Rh(hfac)(CO)2 adsorbed on Rh(111) precovered with 5.7 NH per nm², 1.57 nm² cell, hfac: hexafluoroacetylacetonate / rev-vdW-DF2 / net Bader charge on the adsorbate -0.71 e / work function change on adsorption 0.84 eV / highest harmonic wavenumber of the adsorbate 3108 cm-1
H* on Cl-precovered, Al/Co-terminated CoAl(110) (6.6 Cl/nm²), supercell area of 0.91 nm² / rev-vdW-DF2 / net Bader charge on the adsorbate -0.46 e / work function change on adsorption -0.01 eV / highest harmonic wavenumber of the adsorbate 1259 cm-1
CF2 on amorphous Ta2O5 with 4.7 OH/nm², undissociated, 0.79 molecules/nm² / r2SCAN+rVV10 (remark: one small patch, and a learned potential made the glass; the surface is metastable, as it has a lower form; at best metastable, as a reacted form is lower in r2SCAN+rVV10; a bond of the surface opens) / net Bader charge on the adsorbate 0.09 e / vacuum level shift on adsorption 0.07 eV
AlI3 on Al-terminated Al3Ta(110) with 17.9 Ta atoms per nm² preadsorbed, supercell area of 1.4 nm² / rev-vdW-DF2 (remark: an adsorbed state may be short-lived; it may split as it lands) / net Bader charge on the adsorbate -0.86 e / work function change on adsorption -0.12 eV / highest harmonic wavenumber of the adsorbate 283 cm-1